Calculated properties

Crystal & System & Functional & Remark & Result \\
\hline
bilayer of H-WSTe (Te-W-S from the bottom) on H-WSTe (S-W-Te from the bottom) in AbA AbA stacking & anion positions in capital letters, lowest atomic plane first & DFT-LDA & not checked against measurements & ΔE relative to AbA BcB stacking 61.83 meV per unit cell; interlayer spacing d (between the facing atomic planes) 4.214 Å \\
bilayer of H-MoSeTe (Se-Mo-Te from the bottom) on H-MoSeTe (Te-Mo-Se from the bottom) in AbA AbA stacking & anion positions in capital letters, lowest atomic plane first & rev-vdW-DF2 & not checked against measurements; sensitive to the choice of valence shells & ΔE relative to AbA BcB stacking 91.54 meV per unit cell; interlayer spacing d (between the facing atomic planes) 3.756 Å \\
MoSSe/MoSSe bilayer whose lower layer has its S side up and upper layer its S side down (Se-Mo-S then S-Mo-Se from the bottom), stacked midway between AbA BcB and AbA CaC & biaxial strain of -4%, stacking sequence read from the bottom up, capital letters denote anions & rev-vdW-DF2 & not checked against measurements; sensitive to the choice of valence shells & ΔE relative to AbA BcB stacking 15.15 meV per unit cell; interlayer spacing d (between the facing atomic planes) 3.154 Å \\
bilayer of H-WSeTe (Te-W-Se from the bottom) on H-WSeTe (Se-W-Te from the bottom) in AbA AbA stacking & anion positions in capital letters, lowest atomic plane first & HSE06-D3(BJ) on r²SCAN+rVV10 geometries & not checked against measurements; sensitive to the layer spacing, which this method didn't relax & ΔE relative to AbA BcB stacking 158.24 meV per unit cell \\